Calculated properties

DFT-r2SCAN run on orthorhombic ZnY2Si3 in Fddd, no. 70 finished: total magnetic moment per atom = 0.00 μ_B/atom
r2SCAN+U run on orthorhombic CaFeO5As in P212121, no. 19 finished: total magnetic moment per atom = 0.00 μ_B/atom
HSEsol run on monoclinic AlInTe3 in Cc, no. 9 finished: total magnetic moment per atom = 0.00 μ_B/atom
DFT-r2SCAN run on tetragonal ZrPbO4 in I41/a, no. 88 finished: total magnetic moment per atom = 0.00 μ_B/atom